Computed values

DD-PBE0 on HSE06 geometries gives Mg at the Si position next to vanadium at the Si position in 4H-SiC (space group P6₃mc) (4H polytype, charge +1, spin 1, on the hexagonal site of Si and the quasi-cubic site of Si, about Cs symmetry, nucleus: Si with 4 C at 1.86 to 1.89 Å, 1.86 Å from the atom with the most spin, mean of 2 alike) (remark: the isotropic part lacks core polarization) a ²⁹Si Fermi contact term of 10.1 MHz and an anisotropic ²⁹Si hyperfine constant b (A∥ = a + 2b) of -0.67 MHz.
DD-PBE0 on HSE06 geometries predicts that a substitutional Au atom next to the Li interstitial in Si-I (charge 0, spin 1, about C3v symmetry, nucleus: Si with 4 Si at 2.33 to 2.36 Å, 3.8 Å from the atom with the most spin, mean of 3 alike) (remark: the ground state is unsure; the isotropic part lacks core polarization) has a ²⁹Si Fermi contact term of -6.94 MHz and an anisotropic ²⁹Si hyperfine constant b (A∥ = a + 2b) of -1.72 MHz.